DFT results

NaF₃ (space group R3̄m) was studied in DFT-r2SCAN, where its volumetric mass density equals 2.18 g/cc, its energy above the lowest-energy combination of other phases equals 39 meV per atom and its energy of cohesion equals 2.39 eV atom⁻¹.